First-principles data

(101) surface of α-cristobalite SiO$_{2}$ with 4.9 Q³ silanols/nm², band of the bend of OH bonded to Hf and Si (one mode per cell) at the reacting site before the step O-HfBr3* + NH3 → O-HfBr2(NH2)* + HBr (earlier: HfBr4 binds at O-H and loses Br as HBr), slab model with a cell area of 1.6 nm²
functional: DFT (PBEsol)
remark: such values missed their lab check in r2SCAN+rVV10
vibrational frequency in the harmonic approximation: 1151 cm-1

Ge(110) with a single fluorine atom chemisorbed on each first-layer germanium atom, etch step (*Ge)(*GeF)2GeF + HCl(g) → (*Ge)(*GeF)GeClF + *GeHF (HCl breaking the Ge-Ge chain bond), lateral cell size: 1.36 nm²
functional: transition-state theory on RPBE//r2SCAN+rVV10
remark: r2SCAN+rVV10 missed its lab check on barriers
log10 reaction rate (s⁻¹ per free site, from gas, 1 Torr, 25 °C): -30.9
log10 reaction rate (s⁻¹ per free site, from gas, 1 Torr, 250 °C): -16.5
log10 reaction rate (s⁻¹ per free site, from gas, 1 Torr, 600 °C): -8.7